Calculated properties

* monoclinic zirconium dioxide, (Si_Zr–Nb_Zr) defect complex, charge 0, spin 1/2, about C1 symmetry, nucleus: O with 1 Nb at 2.01 Å and 2 Zr at 2.09 to 2.13 Å, 2.01 Å from the atom with the most spin: HSE06 ¹⁷O A-tensor eigenvalue of smallest magnitude 6.24 MHz, intermediate-magnitude principal value of the ¹⁷O hyperfine tensor 6.63 MHz, principal component of A(¹⁷O) with the largest absolute value -7.15 MHz, core-polarization contribution to the ¹⁷O isotropic hyperfine coupling constant 1.46 MHz
* α-aluminum oxide in R-3c, rhombohedral, (La_Al–Ga_Al) defect complex, charge -1, spin 1/2, about C1 symmetry, nucleus: O with 2 Al at 1.79 to 1.90 Å, 1 Ga at 2.12 Å and 1 La at 2.13 Å, 2.12 Å from the atom with the most spin: HSE06 (remark: this charge is never the stable one) ¹⁷O A-tensor eigenvalue of smallest magnitude -33.4 MHz, intermediate-magnitude principal value of the ¹⁷O hyperfine tensor -33.4 MHz, principal component of A(¹⁷O) with the largest absolute value -54.0 MHz, core-polarization contribution to the ¹⁷O isotropic hyperfine coupling constant 4.88 MHz